[r2SCAN+rVV10] film of hexagonal LiPd(10-10) on rhombohedral CsGeI3(11-20), lattice match 2 (remark: this method failed a lab check: work of separation): work of separation = 1.29 J/m²
[r2SCAN+rVV10 with HSE06 band edges] monolayer GaS stacked on monolayer MoSeTe: electron barrier from the lower sheet into the upper = -0.120 eV
[r2SCAN+rVV10] Cc Ga2Se3(010) on Fm-3m BaO(100): work of separation = 0.819 J/m², shortest distance across = 1.83 Å, interface dipole = 2.50 eV
[r2SCAN+rVV10] film of cubic SrSe(100) on cubic GaAs(110): work of separation = 0.334 J/m², shortest distance across = 2.55 Å, interface dipole = -0.865 eV
[r2SCAN+rVV10 with HSE06 band edges] orthorhombic ScGe(010) contact to cubic SrTiO3(100) (remark: this method failed a lab check: a barrier's change between two metals on one substrate): electron barrier = 0.162 eV, hole barrier = 3.17 eV
[r2SCAN+rVV10] film of orthorhombic Co2Si(101) on rhombohedral GeSb2Te4(0001) (remark: this method failed a lab check: work of separation): work of separation = 1.81 J/m²
[r2SCAN+rVV10] V3Mo3Ge2 in R32: magnetic moment = 0.00 μB per atom
[r2SCAN meta-GGA] ReW/amorphous Al2O3 interface (remark: a learned potential made the glass): work function of the parted electrode = 4.34 eV, unrelaxed work of separation = 2.18 J/m²
[r2SCAN+rVV10] I-42d CuGaSe2(110) on F-43m TbNiSb(110): work of separation = 1.33 J/m², shortest distance across = 2.28 Å, interface dipole = 1.18 eV
[r2SCAN+rVV10] film of hexagonal Mg(10-10) on orthorhombic Si2N2O(110) (remark: this method failed a lab check: work of separation): work of separation = 1.79 J/m²
[r2SCAN+rVV10] film of rhombohedral KLaS2(0001) on hexagonal BN(0001): work of separation = 0.212 J/m², shortest distance across = 3.18 Å, interface dipole = -0.312 eV
[r2SCAN+rVV10 with HSE06 band edges] orthorhombic MgSiN2(100)/α-BiTaO4(110) stack: valence offset (film less substrate) = 1.65 eV, conduction offset (film less substrate) = 3.03 eV
[r2SCAN+rVV10 with HSE06 band edges] rhombohedral La4Ti3O12(01-12)/rhombohedral MoS2(0001) stack, lattice match 2: valence offset (film less substrate) = -0.0566 eV, conduction offset (film less substrate) = 3.03 eV
[r2SCAN+rVV10] R-3m RbSmS2(0001) on Fm-3m SrS(100): work of separation = 0.164 J/m², shortest distance across = 3.51 Å, interface dipole = -0.196 eV
[r2SCAN+rVV10] film of cubic SrMg(111) on hexagonal PbI2(0001) [4H polytype]: shortest distance across = 2.90 Å, interface dipole = -2.33 eV
[r2SCAN+rVV10] film of rock-salt NaH(100) on hexagonal AlN(10-10): work of separation = 1.22 J/m², shortest distance across = 1.72 Å, interface dipole = -2.97 eV
[r2SCAN+rVV10] film of zircon-type TbVO4(100) on tetragonal ZrO2(101): work of separation = 1.33 J/m², shortest distance across = 2.11 Å, interface dipole = 0.458 eV
[r2SCAN+rVV10 with HSE06 band edges] tetragonal AgInSe2(110)/hexagonal WSe2(0001) stack: valence offset (film less substrate) = -0.701 eV, conduction offset (film less substrate) = -1.23 eV
[r2SCAN+rVV10 with HSE06 band edges] tetragonal ThOTe(001)/orthorhombic CsPbBr3(010) stack: valence offset (film less substrate) = 0.154 eV, conduction offset (film less substrate) = -0.972 eV
[r2SCAN+rVV10 with HSE06 band edges] fcc Ag(100) contact to monoclinic Cu2SiS3(010) (remark: this method failed a lab check: a barrier's change between two metals on one substrate): electron barrier = 1.58 eV, hole barrier = 0.930 eV
[r2SCAN+rVV10 with HSE06 band edges] single-layer SnS2 supported on ZrSiSe (remark: this method failed a lab check: a barrier's change between two contacts, against spectra): electron barrier = 0.296 eV, hole barrier = 2.17 eV
[r2SCAN+rVV10 with HSE06 band edges] cubic Si(111)/rhombohedral RbTmO2(10-14) stack (remark: 4f levels left out): valence offset (film less substrate) = 2.29 eV, conduction offset (film less substrate) = -1.71 eV
[a dielectric-dependent hybrid + SOC] LaGaO3/LaAlO3 heterojunction grown on NdGaO3(001): hole barrier from the first layer into the second = -0.185 eV, calculated first layer's gap = 5.95 eV, calculated second layer's gap = 5.44 eV
[r2SCAN+rVV10] film of fcc Rh(100) on cubic TmAu(110), lattice match 3: work of separation = 4.14 J/m², shortest distance across = 2.45 Å, contact potential = 1.57 eV
[r2SCAN+rVV10] film of cubic CsAu(110) on monoclinic SrBi2O4(100): work of separation = 0.416 J/m², shortest distance across = 3.20 Å, interface dipole = -0.0304 eV
[r2SCAN+rVV10 with HSE06 band edges] B2 ErMg(110) contact to cubic LaAlO3(110) (remark: this method failed a lab check: a barrier's change between two metals on one substrate; 4f levels left out): electron barrier = 0.323 eV, hole barrier = 4.55 eV
[r2SCAN+rVV10] film of monoclinic HgCdO2(11-1) on rhombohedral LaCuO2(01-12): work of separation = 0.852 J/m², shortest distance across = 2.31 Å, interface dipole = 0.310 eV
[r2SCAN+rVV10] film of rhombohedral KHoS2(0001) on trigonal MgAl2C2(0001): work of separation = 0.187 J/m², shortest distance across = 3.50 Å, interface dipole = -0.422 eV
[r2SCAN+rVV10] film of orthorhombic TaVO5(100) on fluorite CaF2(111): work of separation = 0.219 J/m², shortest distance across = 2.09 Å, interface dipole = 0.846 eV
[r2SCAN+rVV10] film of cubic BeSe(110) on rhombohedral Bi2Te2Se(0001): work of separation = 0.229 J/m², shortest distance across = 3.63 Å, interface dipole = 0.0909 eV
[r2SCAN+rVV10 with HSE06 band edges] cubic VN(100) contact to β-YSF(10-10) (remark: this method failed a lab check: a barrier's change between two metals on one substrate): electron barrier = 0.217 eV, hole barrier = 3.32 eV
[HSE06 + SOC] Al0.3125Ga0.6875As0.6875P0.3125/AlAs heterojunction grown on GaAs(001): electron barrier from the first layer into the second = -0.207 eV, hole barrier from the first layer into the second = 0.308 eV, calculated first layer's gap = 1.87 eV, calculated second layer's gap = 1.97 eV